First-principles data

compound; symmetry; method; result
K2Tl2PbCl6; C2/m; r2SCAN+rVV10; heat of formation -1.6 eV atom⁻¹
Ba3Pd4Si4; Immm; r2SCAN; "mean atoms-in-molecules (AIM) basin volume for Ba 25.3 Å3; mean atoms-in-molecules (AIM) basin volume for Pd 23.4 Å3; mean atoms-in-molecules (AIM) basin volume for Si 20.5 Å3"